DFT results

Q: What does r²SCAN with HSE06 band edges give for a P interstitial in AlGa7P8 (space group No. 216)?
A: The charge-state transition level (0/+1) referenced to the VBM is 0.95 eV, the charge-state transition level (0/+1) under the CBM is 1.32 eV, the charge-state transition level (-1/0) referenced to the VBM is 1.29 eV and the charge-state transition level (-1/0) under the CBM is 0.98 eV.

Q: What does r²SCAN+rVV10 with HSE06 band edges give for F on Te's site in AgIn2SbTe2 (space group Cmc21) (in the growth that favours it most)?
A: The defect formation energy at mid-gap is 1.11 eV.

Task: estimate the r²SCAN result for the (101) D023 Al3Zr surface (space group No. 139) (terminated by half a layer of Al over Al, Al, Al and Zr and, on the other side, terminated by half a layer of Al over Al and Zr).
Answer: mean surface energy γ 1.80 J/m² and mean direction-averaged surface stress (tensile positive) 1.1 N/m

Task: estimate the r²SCAN with HSE06 band edges result for Al on a lattice site in diamond (C).
Answer: charge-state transition level (0/+1) referenced to the VBM 0.45 eV, charge-state transition level (0/+1) under the CBM 4.86 eV, charge-state transition level (-1/0) referenced to the VBM 1.24 eV and charge-state transition level (-1/0) under the CBM 4.07 eV

Task: estimate the r²SCAN result for a random alloy of V0.75Hf0.25B2 (space group P6/mmm).
Answer: average V–B nearest-neighbor distance 2.34 angstrom and average Hf–B nearest-neighbor distance 2.39 angstrom

Task: estimate the r²SCAN with HSE06 band edges result for K on Ba's site in BaGeSi3O9 (space group P-6c2) (remark: further charges may be stable).
Answer: charge-state transition level (-1/0) referenced to the VBM 1.31 eV and charge-state transition level (-1/0) under the CBM 4.69 eV

Task: estimate the r²SCAN+rVV10 result for the random-alloy phase of Ga0.633Au0.367Sb (space group No. 216) (remark: Its Au was calculated without spin, though such an ion may have a moment. In our three tests the state with spin was the lower, so these values may be a wrong state's).
Answer: alloy mixing energy E_mix 31.3 meV atom⁻¹, mixing enthalpy interaction parameter 0.270 eV per shared site, mass per unit volume 6.94 g/cm³ and unit-cell volume increase over the Vegard value 0.0 %

Task: estimate the HSE06 result for antisite N on the Ge sublattice in phenacite-type Ge3N4.
Answer: charge-state transition level (0/+1) referenced to the VBM 0.87 eV, charge-state transition level (0/+1) under the CBM 2.83 eV, charge-state transition level (-1/0) referenced to the VBM 1.95 eV, charge-state transition level (-1/0) under the CBM 1.75 eV, charge-state transition level (-2/-1) referenced to the VBM 2.79 eV and charge-state transition level (-2/-1) under the CBM 0.91 eV